Computed values

Calculations on the (120) surface plane of Ag2CdTiS4 (No. 31) with r2SCAN+rVV10 yield a γ_surf of 0.38 J/m².
Calculations on the (101) surface of C11b NbSi2 (I4/mmm) with DFT (r2SCAN) yield a γ_surf of 2.02 J/m².
Calculations on the (10-14) surface of BaCaPH (R3m) with r2SCAN+rVV10 yield a γ_surf of 0.44 J/m².
With DFT (r2SCAN), we obtain for the (331) surface plane of CuAuBe2 (No. 225) a γ_surf of 1.58 J/m².
With DFT (r2SCAN), we obtain for the (310) surface plane of NbRu4Ga3 (No. 229) a γ_surf of 2.50 J/m².
With r2SCAN+rVV10, we obtain for the (10-10) surface plane of Sr4Ga8Ge15 (No. 146) (remark: may be polar) a γ_surf of 0.95 J/m².
With DFT (r2SCAN), we obtain for the (001) surface plane of MgNi3O7 (No. 2) (no spin) a γ_surf of 0.47 J/m².
Calculations on the (011) surface plane of Pb4HfSn2TeO13 (No. 4) with DFT (r2SCAN) yield a γ_surf of 0.89 J/m².
Calculations on the (010) surface plane of Cs2BaIr (No. 63) with r2SCAN+rVV10 yield a γ_surf of 0.18 J/m².
With DFT (r2SCAN), we obtain for the (001) surface of La2ZnO2 (I4/mmm) a γ_surf of 0.75 J/m².
Calculations on the (10-17) surface of YbGa2N2 (P63/mmc) with DFT (r2SCAN) yield a γ_surf of 1.69 J/m².
With DFT (r2SCAN), we obtain for the (20-1) surface plane of HfTi2Nb4Mo (No. 12) a γ_surf of 2.28 J/m².
Calculations on the (100) surface plane of Zr3N4 (No. 65) with DFT (r2SCAN) yield a γ_surf of 1.11 J/m².
Calculations on the (102) surface plane of Ga7AlSb4As4 (No. 3) with r2SCAN+rVV10 yield a γ_surf of 0.77 J/m².
With r2SCAN+rVV10, we obtain for the (01-12) surface of Rh2Sn3S3 (R-3) (remark: may be polar) a γ_surf of 1.27 J/m².
Calculations on the (110) surface plane of CaZn3O4 (No. 31) with DFT (r2SCAN) yield a γ_surf of 0.81 J/m².